FeNiB2 in Pmc21 by PBE (remark: doubtful) => density of states within about 0.2 eV of the Fermi level 0.278 states/eV per atom
hexagonal close-packed titanium (0001), t_film = 13.8 Å by PBEsol => density of states within about 0.2 eV of the Fermi level 1.456 states/eV per atom
CoCu (11-20) in R-3m, t_film = 3.7 Å by PBE+rVV10L => density of states within about 0.2 eV of the Fermi level 1.142 states/eV per atom, spin polarisation near the Fermi level -70.24 %, largest spin moment on one atom 1.882 μB
dicalcium nitride (11-20) in R-3m, t_film = 3.6 Å by r²SCAN => density of states within about 0.2 eV of the Fermi level 0.382 states/eV per atom
CuSn4 (1 1 0) in Ccce, t_film = 11.3 Å by r²SCAN (remark: doubtful) => density of states within about 0.2 eV of the Fermi level 0.428 states/eV per atom
ordered W0.5Mo0.5N (11-20) in P3m1, t_film = 5.8 Å by PBE (remark: doubtful) => density of states within about 0.2 eV of the Fermi level 0.249 states/eV per atom
CeRuPO in P4/nmm, (100) surface, 6.0 Å film by PBEsol (remark: doubtful) => density of states within about 0.2 eV of the Fermi level 1.356 states/eV per atom
TiZrTe4 in P2/m, sheet, 2 layers by RPBE (remark: doubtful: the k-mesh, or the interpolation on it, may be too coarse) => density of states within about 0.2 eV of the Fermi level 0.306 states/eV per atom
NbGa3 (1 0 0) in I4/mmm, t_film = 7.7 Å by PBEsol => density of states within about 0.2 eV of the Fermi level 0.567 states/eV per atom
TiAu4 in I4/m by WC => density of states within about 0.2 eV of the Fermi level 0.704 states/eV per atom
LiAl3 (1 0 0) in I4/mmm, t_film = 12.1 Å by r²SCAN => density of states within about 0.2 eV of the Fermi level 0.339 states/eV per atom
CoCuAl2 (1 1 0) in P4/mmm, t_film = 4.0 Å by PBEsol => density of states within about 0.2 eV of the Fermi level 0.703 states/eV per atom, largest spin moment on one atom 0.655 μB
GaAl2 in C2/c, (001) surface, 6.9 Å film by LDA (remark: doubtful) => density of states within about 0.2 eV of the Fermi level 0.317 states/eV per atom
SrAg2 (1 1 0) in Imma, t_film = 10.3 Å by RPBE => density of states within about 0.2 eV of the Fermi level 0.462 states/eV per atom
RuRhAl2 (1 1 0) in P4/mmm, t_film = 4.2 Å by PBE => density of states within about 0.2 eV of the Fermi level 0.990 states/eV per atom
AlCu in C2/m, (001) surface, 21.6 Å film by PBE => density of states within about 0.2 eV of the Fermi level 0.308 states/eV per atom